Calculated properties

Q: What does r2SCAN+rVV10 give for RuO4 on low-cristobalite SiO2(101) with OSiMe3 and OH densities of 2.4 and 2.4 per nm², respectively (coverage 0.61 per nm², intact) (remark: not checked against measurements; one of several forms of this termination; at best metastable, as a reacted form is lower in r2SCAN+rVV10)?
A: The adsorption energy E_ads (negative = exothermic) is -0.61 eV.

Q: What does ωB97M-V//r2SCAN+rVV10 give for GaCl3 adsorbed on clean Si(100)-(2×2), primitive cell, buckled dimers (coverage 0.85 per nm², intact) (remark: the same calculation in r2SCAN+rVV10 missed its lab check; partly dissociated, with a bond stretched by over 18%; counts from the monomer, though the vapour can be largely dimers; at best metastable, as a reacted form is lower in r2SCAN+rVV10)?
A: The adsorption energy E_ads (negative = exothermic) is -2.59 eV.